{"compound": "Zn2SSe", "space_group": "P3m1", "method": "HSE06", "computed lowest direct bandgap [eV]": 2.683}
{"compound": "AgCu2SbTe4", "space_group": "I-42m", "system": "at 2 GPa", "method": "HSE06", "remark": "doubtful", "computed lowest direct bandgap [eV]": 0.415}
{"compound": "Sr2STe", "space_group": "R-3m", "method": "DD-r2SCANH", "computed lowest direct bandgap [eV]": 3.664}
{"compound": "YInSe3", "space_group": "No. 156", "method": "HSE06+D3(BJ)", "computed lowest direct bandgap [eV]": 1.490}
{"compound": "spinel magnesium orthosilicate", "system": "-2.4% biaxial strain in the (001) plane", "method": "HSE06", "computed lowest direct bandgap [eV]": 7.277, "experiment": "unstrained Mg2SiO4 (forsterite, Pnma): band gap = 8.7 eV (300 K, normal-incidence specular reflectance)"}
{"compound": "Li2Sc2Se3Te", "space_group": "C2", "method": "SCAN", "computed lowest direct bandgap [eV]": 2.598}
{"compound": "In3AlP3Sb", "space_group": "No. 8", "method": "HSE06", "computed lowest direct bandgap [eV]": 0.750}
{"compound": "BeCdSeTe", "space_group": "Pmm2", "system": "+1.5% biaxial strain in the (100) plane", "method": "HSE06", "computed lowest direct bandgap [eV]": 1.589, "E(ε) − E(0) [meV atom⁻¹]": 3.893, "⟨σ∥⟩ (tension positive) [GPa]": 1.637}